First-principles data

We ran r²SCAN+D4 on MgTe₂Zn (space group P4̄m2) (-0.75% biaxial strain in the (001) plane) and found that its volume per atom is 30.5 Å³/atom.
We ran vdW-DF-cx on montroydite (mercuric oxide) (remark: doubtful: it relaxed to a cell whose proportions differ from the given one's by over 8%) and found that its computed smallest direct gap is 0.751 eV.